First-principles data

## tetragonal strontium hafnium oxide, ruthenium replacing strontium (RuSr), 1 in every 6 substituted
rSCAN results
net spin magnetization integrated over the cell: 4 μB
largest local magnetic moment (spin contribution): 3.327 μB

## Rh4Fe16Mo3Cr in P-43m, cubic
MACE-MPA-0 (machine-learned potential) results
bulk modulus B_0: 206 GPa

## CuBaPS4 in I-4, tetragonal, cobalt replacing copper (CoCu), 1 in every 4 substituted
r²SCAN results
remark: doubtful: the run may have ended in a false, metastable or unconverged electronic or spin state
average of the 4 shortest interatomic distances from the doping site: 2.238 angstrom

## In2PAs in Cm, monoclinic, neutral phosphorus vacancy (VP) (site 2 of 4), 32-atom cell, chemical potentials of the pure elements
GGA-PBEsol results
formation energy: 2.27 eV

## ZnSc6Se5 in C2/m, monoclinic, (010) slab, film thickness 17.2 Å
r²SCAN results
DOS near E_F (about ±0.2 eV): 0.424 states/eV per atom

## PbHgMg4Se4Te2 in Cm, monoclinic
DFT-LDA results
remark: doubtful: it includes the strain energy of another functional's geometry
heat of formation: -0.79 eV/atom

## RhTe6Cl3 in R-3c, rhombohedral, neutral tellurium interstitial (Te_i), 40-atom cell, chemical potentials of the pure elements
r²SCAN+D3(BJ) results
formation energy: 1.12 eV

## Ba2HgAsBi in Cmc2_1, orthorhombic, (100) slab, film thickness 9.6 Å
GGA-PBEsol results
surface energy: 0.62 J/m^2

## WGe2 (tungsten digermanide) in I4/mmm, tetragonal, nickel replacing germanium (NiGe), 25% Ni substitution
r²SCAN results
cell length a: 3.255 angstrom
unit-cell parameter c: 8.219 angstrom
average of the 10 shortest interatomic distances from the doping site: 2.684 angstrom
volume change per atom: -3.628 %

## Sc3Se in P1, triclinic, neutral scandium vacancy (VSc) (13-fold site), supercell of 32 atoms
HSE results
DOS near E_F (about ±0.4 eV): 0.782 states/eV per atom

## Au2PdMg8 in Immm, orthorhombic, (001) slab, film thickness 18.7 Å
r²SCAN results
surface energy: 0.98 J/m^2

## OsBa2H6 in Fm-3m, cubic, (111) slab, film thickness 13.8 Å
r²SCAN results
E_vac − E_CBM: 0.62 eV

## Zr3S3Se2Te in P3m1, trigonal, scandium replacing zirconium (ScZr) (next to 6 S), 1 in every 12 substituted
r²SCAN+D3(BJ) results
DOS near E_F (about ±0.4 eV): 0.190 states/eV per atom

## GaCu3Ca2 in P6_3/mmc, hexagonal, (10-10) slab, film thickness 13.8 Å
r²SCAN+D3(BJ) results
DOS near E_F (about ±0.2 eV): 0.439 states/eV per atom

## NaHF2 (sodium acid fluoride) in Pnnm, orthorhombic
GGA-PBEsol results
cell length a: 4.708 angstrom
cell length b: 5.548 angstrom
unit-cell parameter c: 3.424 angstrom

## In2SeS in P6_3mc, hexagonal, ultrathin sheet, N = 2 layers
DFT-LDA results
E_vac − E_VBM: 5.85 eV